Within DFT-r2SCAN, ordered Mg$_{0.5}$Cd$_{0.5}$S (space group P-4m2, No. 115) is found to have an optical dielectric constant calculated with r2SCAN of 4.52. Within DFT-r2SCAN, DyGeNi (space group Pnma, No. 62) is found to have a D$_{calc}$ of 9.31 g/cm^3, an energy relative to competing phases of -38 meV per atom and a DOS(E$_{F}$) of 0.55 per eV per atom. BaNi$_{4}$P$_{4}$Sc (space group P4/mmm, No. 123) was studied in DFT-r2SCAN, where its net magnetization equals 0.0 μ_B/atom. Within DFT-r2SCAN, AsCuPb (space group P-6m2, No. 187) is found to have a calculated band-gap energy of 0.0 eV. Within the study of a defect (r²SCAN+rVV10, against HSE06's band edges), the Pd interstitial in Ag$_{2}$SeSnTe$_{2}$ (space group Cmc2$_{1}$, No. 36) is found to have a ΔE$_{f}$ of the defect at midgap under optimal growth conditions for its formation of 1.23 eV and an energy to form the interstitial from its elemental reservoir at a mid-gap Fermi level of 0.18 eV. S$_{2}$Sb$_{2}$Te (space group R-3m, No. 166) was studied in optB86b-vdW, where its net magnetization equals 0.0 μ_B/atom. NTa (space group Fmmm, No. 69) (without spin polarization) was studied in DFT-r2SCAN, where its D$_{calc}$ equals 15.07 g/cm^3, its E$_{coh}$ per atom equals 7.37 eV atom⁻¹ and its DOS(E$_{F}$) equals 0.258 per eV per atom. As measured, NTa (hexagonal, P-62m) has a density of 14.1 g/cm³ (directly measured, not X-ray density) and a cohesive energy of 7.8 eV per atom (atomization enthalpy at 298 K, thermochemical cycle). Fe$_{3}$InSn$_{2}$ (space group P6/mmm, No. 191) was studied in DFT-r2SCAN, where its elastic shear modulus equals 59 GPa and its elastic modulus equals 148 GPa. The (001) surface of Hg3ZnTe4 (space group I-42m) was studied in r²SCAN+rVV10, where its electron affinity at the semilocal level equals 4.75 eV and its ionization potential (semilocal DFT) equals 4.90 eV. GdO$_{2}$Y (space group P6$_{3}$/mmc, No. 194) was studied in BEEF-vdW, where its maximum local magnetic moment equals 6.80 μB, its μ$_{0M}$ equals 0.00 T, its absolute spin polarisation at the Fermi level equals 0.00 % and its E(lowest non-FM order) − E(FM) equals -32 meV per magnetic atom. the Cu$_{3}$Li$_{2}$Zn (01-15) surface (space group R-3m, No. 166) was studied in DFT-r2SCAN, where its WF equals 3.9 eV. Within DFT-r2SCAN, Sr10Bi4O3 (space group I4/mmm) is found to have a K$_{0}$ of 37 GPa. Within DFT-r2SCAN, Ag$_{8}$Ge$_{4}$Hg$_{3}$RhS$_{8}$Te$_{8}$ (space group P1, No. 1) is found to have a D$_{calc}$ of 6.11 g/cm^3, an energy relative to competing phases of 98 meV per atom, an E$_{coh}$ per atom of 2.89 eV atom⁻¹ and a DOS(E$_{F}$) of 0.14 per eV per atom. cubic perovskite F$_{3}$KNi was studied in DFT-r2SCAN, where its D$_{calc}$ equals 3.99 g/cm^3, its energy relative to competing phases equals -24 meV per atom and its E$_{coh}$ per atom equals 4.27 eV atom⁻¹. Experiment gives it a density of 3.986 g/cm³ (cubic perovskite, 298 K, X-ray density). The (0001) surface of CuMnCl3 (space group R-3) was studied in HSE06, as a correction to r²SCAN+U+rVV10, where its ionization energy (HSE06) equals 6.85 eV and its HSE06 electron affinity equals 2.78 eV. Within the study of a defect in HSE06 (with r²SCAN+rVV10's lattice and size correction), Ge substituting for As in AsMgPSn (space group I2$_{1}$2$_{1}$2$_{1}$, No. 24) is found to have a HSE06 donor ionization energy of 1.45 eV, a defect acceptor charge transition level (CTL) relative to E$_{V}$ from the HSE06 hybrid functional of 0.80 eV and a deepest defect energy level above the VBM or below the CBM, whichever is closer (DFT-HSE06) of 0.80 eV.